compound & system & theory & remark & energy of the crystal that it was cut from relative to the bulk monoclinic (P21/c) phase [meV per cation] \\
\hline
a free-standing (110) film of 2 cation layers cut from non-polar orthorhombic (Pbcn) ZrO2 & indexed on a 5.0 × 5.6 × 5.2 Å cell, bare, held to its symmetry & r2SCAN on r2SCAN+rVV10 geometries & not checked against measurements & 125.9 \\